When the gas-phase reaction InHF2 → InHF + F is calculated with a collision-limit estimate on CCSD(T)//PBE0-D3(BJ) (remark: not checked against measurements), the maximum possible log10 k∞ at 200 °C, k∞ in s⁻¹ is -34.1, the maximum possible log10 k∞ at 300 °C, k∞ in s⁻¹ is -25.2 and the maximum possible log10 k∞ at 400 °C, k∞ in s⁻¹ is -18.9.